| formula | case | theory | remark | 0/-1 CTL relative to the Al0.25Ga0.75N VBM [eV] |
|---|---|---|---|---|
| Ga dangling bond with three N back-bonds where Ge replaces the Ga, near the SiO2/Al0.25Ga0.75N interface on the polar faces | 0.6 Å from interface 1 on the Al0.25Ga0.75N side, metal-face Al0.25Ga0.75N(0001) in contact with SiO2 | DFT-r2SCAN | one site in one model; one charge is only metastable; includes a wider rearrangement of the stack; the carrier is trapped on other atoms nearby; the same calculation in HSE06 missed its lab check | 3.34 |